Simulation summary

amorphous Al<sub>2</sub>O<sub>3</sub> surface with an OH density of 7.2 nm⁻², reaction SiH3(nBu) → SiH2(nBu)* + H* (SiH3(nBu) = butylsilane), at a gas pressure of 10 Pa, in a 1.11 nm² simulation cell / transition-state theory on r2SCAN+rVV10 (remark: this method missed its lab check on sticking probabilities; includes a surface proton's move; one patch of a glass that a learned potential made; the product can fall back, so it assumes a further step that takes 1 s; the product is barely a minimum; the slab has a lower form; with estimated vibrations) / log10 of net reaction events per site per second at 150 °C, disregarding competing reactions: -18.1 / log10 of net reaction events per site per second at 250 °C, disregarding competing reactions: -17.6 / log10 of net reaction events per site per second at 350 °C, disregarding competing reactions: -17.3 / log10 of net reaction events per site per second at 450 °C, disregarding competing reactions: -17.1
methylated amorphous SiO2 (a model of SiOCH), with 2.8 Si-CH3 and 1.4 OH per nm², reaction AsH3 → AsH2* + H* (with the H going to the surface's O, opening one of the surface's Si-O bonds), 1.45 nm² cell, gas at 10 Pa / transition-state theory on rev-vdW-DF2//r2SCAN+rVV10 (remark: this method missed its lab check on sticking probabilities; a lower path may exist; one patch of a glass that a learned potential made; the product can fall back, so it assumes a further step that takes 1 s; the slab may have a lower form; with estimated vibrations) / log10 of net reaction events per site per second at 150 °C, disregarding competing reactions: -30.6 / log10 of net reaction events per site per second at 250 °C, disregarding competing reactions: -27.3 / log10 of net reaction events per site per second at 350 °C, disregarding competing reactions: -25.1 / log10 of net reaction events per site per second at 450 °C, disregarding competing reactions: -23.5
clean ruthenium (0001) surface, reaction Ru(chd)(CO)3 → Ru(chd)(CO)2* + CO* (Ru(chd)(CO)3 = tricarbonyl(1,3-cyclohexadiene)ruthenium) at a full inhibitor layer of butanal (bound by butanal → C4H7O* + ½ H2; 3.8 per nm²), less one molecule per cell,, at a gas pressure of 10 Pa, in a 1.57 nm² simulation cell / transition-state theory on rev-vdW-DF2//r2SCAN+rVV10 (remark: not checked against measurements; from a constrained structure, not a true saddle; the inhibitors move aside, over an unknown barrier; the rate leaves out the wait in a deeper state, so may be far too fast; the top may be a constrained point on the way into the layer; with estimated vibrations) / log10 of net reaction events per site per second at 150 °C, disregarding competing reactions: -5.6 / log10 of net reaction events per site per second at 250 °C, disregarding competing reactions: -5.2 / log10 of net reaction events per site per second at 350 °C, disregarding competing reactions: -4.9
amorphous Si<sub>3</sub>N<sub>4</sub>, surface groups: 4.3 NH<sub>2</sub>/nm² + 4.3 NH/nm², reaction [C2H2N3]* + HfCp(NMe2)3 → NMe2* + [C2H2N3]Hf(C5H5)(NMe2)2 (HfCp(NMe2)3 = (cyclopentadienyl)tris(dimethylamido)hafnium) at a full inhibitor layer of 1,2,4-triazole (bound by triazole + NH2* → C2H2N3* + NH3; 3.4 per nm²), less one molecule per cell,, at a gas pressure of 10 Pa, in a 1.16 nm² simulation cell / transition-state theory on optB88-vdW//r2SCAN+rVV10 (remark: not checked against measurements; a lower path may exist; its edge-sharing tetrahedra may be unusually reactive; one patch of a glass that a learned potential made; the slab has a lower form; with estimated vibrations) / log10 of net reaction events per site per second at 150 °C, disregarding competing reactions: -18.6 / log10 of net reaction events per site per second at 250 °C, disregarding competing reactions: -15.5 / log10 of net reaction events per site per second at 350 °C, disregarding competing reactions: -13.9
amorphous HfO<sub>2</sub> surface with an OH density of 6.7 nm⁻², reaction O-H* + SiMe2(nBu)(NMe2) → O-SiMe2(nBu)* + HNMe2 (SiMe2(nBu)(NMe2) = butyl(dimethylamino)dimethylsilane), at a gas pressure of 10 Pa, in a 1.19 nm² simulation cell / transition-state theory on HSE06-D3(BJ)//r2SCAN+rVV10 (remark: r2SCAN+rVV10 missed its lab check on sticking probabilities; crowded by its periodic images; one patch of a glass that a learned potential made) / log10 of net reaction events per site per second at 150 °C, disregarding competing reactions: -2.9 / log10 of net reaction events per site per second at 250 °C, disregarding competing reactions: -2.2 / log10 of net reaction events per site per second at 350 °C, disregarding competing reactions: -2.6 / log10 of net reaction events per site per second at 450 °C, disregarding competing reactions: -2.8
clean tungsten (110) surface, reaction [C4H12NSi]* + Hf(NMe2)4 → NMe2* + [C4H12NSi]Hf(NMe2)3* (Hf(NMe2)4 = tetrakis(dimethylamido)hafnium) at a full inhibitor layer of bis(dimethylamino)dimethylsilane (bound by SiMe2(NMe2)2 → SiC4H12N* + C2H6N*; 1.3 per nm²), at a gas pressure of 10 Pa, in a 1.48 nm² simulation cell / transition-state theory on r2SCAN+rVV10 (remark: not checked against measurements; from a constrained structure, not a true saddle; the final products' energy is unknown; with estimated vibrations) / log10 of net reaction events per site per second at 150 °C, disregarding competing reactions: -32.9 / log10 of net reaction events per site per second at 250 °C, disregarding competing reactions: -27.9 / log10 of net reaction events per site per second at 350 °C, disregarding competing reactions: -24.5